DFT results

At the DFT-r2SCAN level, AgI₅Zn₂ [P1] shows a softest optical mode frequency at q = 0 (negative if unstable) of 17.21 cm^-1, a relative permittivity εr (electronic contribution, averaged over directions) of 4.135 and a n_avg (long-wavelength limit, mean over directions) of 2.034.